Simulation summary

Compound	Symmetry	Method	E_form [eV per atom]
AsCd2InS2	Cmc21, No. 36	HSE06	-0.6
Cd2LiTe4Y	P-3m1, No. 164	r2SCAN+rVV10	-1.0
AuCs6ORb3	Ama2, No. 40	r2SCAN	-0.4
O6Ta2V	P42/mnm, No. 136	r2SCAN+U	-3.0
In2Mg2S5	P-3m1, No. 164	optB86b-vdW	-1.0
BC3N3O5Sr2	R3, No. 146	HSE06	-1.7
YRuSi3	Cmmm	r2SCAN	-0.6
Au2BaSe4Si	I222, No. 23	r2SCAN	-0.9